Computed values

WMoO6 in Pm, +3.6% biaxial strain in the (001) plane, other dimensions held; rev-vdW-DF2; mean nearest-neighbour distance: 1.796 Å; minimum first-shell coordination distance d_min of Mo: 1.680 Å; distance from Mo to its farthest first-shell neighbor: 2.245 Å
half-Heusler MgAgSb, +2.4% (001) biaxial strain, out-of-plane dimension fixed; DFT-PBEsol; mean nearest-neighbour distance: 2.847 Å; minimum first-shell coordination distance d_min of Sb: 2.847 Å; distance from Sb to its farthest first-shell neighbor: 2.847 Å